O vacancy near the a-Al₂O₃/SnO(001) interface, distance to interface 2 = 1.5 Å, in a-Al₂O₃, Al coordination number 3; HSE06+D3(BJ) (remark: one site in one model; one charge is only metastable; a lower structure may be missing; this method missed its lab check; includes rebonding); trap energy ET − Ev in SnO band-edge reference, vertical transition +2 → +1: 0.84 eV; E_rel (q: +2 → +1, after the vertical transition): 1.14 eV; configuration coordinate displacement ΔQ for the +2/+1 transition: 5.7 amu^½ Å